Computed values

crystal	symmetry	system	functional	calculated band gap [eV]
ordered In₀.₆₂₅Ga₀.₃₇₅Se	P3m1	-	rev-vdW-DF2	0.26
Fe₆CoGe	P4/mmm	-	PBEsol+DMFT	0.00
Sn₅Ge₁₀Pb	P3m1	-2% biaxial strain in the (0001) plane	PBEsol	0.00
HgBe₃S₃Se	Pmm2	-	HSE06	2.88
PbMoF₆	P312	+3% uniaxial strain along [0001], other dimensions held	sX-LDA	2.18
Co5Al7	Amm2	-	HSE12	0.00
C₁₀H₁₄O₄Pt	P1̄	-	r2SCAN+D3(BJ)-ATM+SOC	2.49
SrTa₄O₁₁	P6₃22	+2% uniaxial strain along [1-100]	HSE06	5.06